With v2-sregTM, we obtain for MnB4 (Pnnm, no. 58) (+1.5% axial strain along [001] at fixed cross-section) a net moment of 0.1 μB/atom.